formula; space group; method; effective hole mass parallel to b [m_0]; a-axis hole effective mass [m_0]; hole effective mass perpendicular to the ab plane [m_0]
Rb2SrSn2S4; C2/m; r2SCAN+rVV10; 0.27; 1.3; 14